[MACE-MPA-0 (machine-learned potential)] NaHgPbSb (F4̄3m): shear modulus (Hill average) = 7.00 GPa, Young's modulus (Hill average) = 19.45 GPa, elastic constant C11 = 35.20 GPa, elastic constant C12 = 26.07 GPa, elastic constant C44 = 9.33 GPa, Poisson's ratio (Hill average) = 0.389
[PET-OMat-S (machine-learned potential)] W3Ni4 (I4/mmm) (remark: without LO-TO splitting): top optical phonon = 253 cm-1
[SCAN+rVV10] Bi₂In₂Sb₂Te₉ (C2/m): density of states within about 0.4 eV of the Fermi level = 0.168 states/eV per atom
[TM] Ga₂AlB₂P₅ (R3m), uniaxial strain ∥ [0001]: -2%: calculated band gap = 0.7 eV
[hybrid DFT (HSE06)] Tl₂MnSnTe₄ (I4̄2m): net moment = 0.0 μB/atom
[r2SCAN-L] Y₄AsP₂Sb (Cmmm): density of states within about 0.4 eV of the Fermi level = 0.102 states/eV per atom
[DFT (PBEsol)] Cu5S4Te (I-4): energy of formation = -0.2 eV/atom
[MACE-MPA-0 (machine-learned potential)] Ba2SnGeO6 (P4/mmm): shear modulus (Hill average) = 88.82 GPa, Young's modulus (Hill average) = 218.8 GPa, elastic constant C11 = 234.5 GPa, elastic constant C12 = 86.37 GPa, elastic constant C13 = 85.05 GPa, elastic constant C33 = 242.2 GPa
[TASK] Cs₄RbAuO₂Te (P4/mmm), in the unit cell of Cs₄RbAuO₂Se: calculated band gap = 3.0 eV
[r2SCAN+rVV10] IrTe₆Br₃ (R3̄c), uniaxial strain ∥ [0001]: -0.75%: mean transverse strain = 0.215 %
[DFT (PBEsol)] ordered Nb₂.₅Ta₀.₅W₂ (P4/mmm): density of states within about 0.2 eV of the Fermi level = 0.788 states/eV per atom, elastic constant C11 = 367.3 GPa, elastic constant C12 = 170.6 GPa, elastic constant C13 = 171.4 GPa, elastic constant C33 = 352.0 GPa
[DFT (r2SCAN)] Ba2AuCuAs2 (P-6m2), at 2 GPa: density of states within about 0.2 eV of the Fermi level = 0.076 states/eV per atom
[DFT (r2SCAN)] MoCo₅ (Cmmm), -1.5% isotropic strain within the (100) plane: density of states within about 0.2 eV of the Fermi level = 0.924 states/eV per atom, spin polarisation near the Fermi level = -32.00 %, largest spin moment on one atom = 1.717 μB, energy relative to the unstrained cell = 4.335 meV/atom, mean in-plane stress, positive in tension = -4.048 GPa
[SevenNet-0 (machine-learned potential)] Mn₄CoNi₇Al₄ (P4̄3m): bulk modulus = 152 GPa
[DFT (r2SCAN)] BaMoO₄ (barium molybdate) (I4₁/a), P = 16 GPa: shear modulus (Hill average) = 20.32 GPa, Young's modulus (Hill average) = 57.86 GPa, elastic constant C11 = 170.7 GPa, elastic constant C12 = 150.4 GPa, elastic constant C13 = 101.1 GPa
[DFT (PBEsol)] Nb₂CoNiSi₄ (Pm): energy of formation = -0.6 eV/atom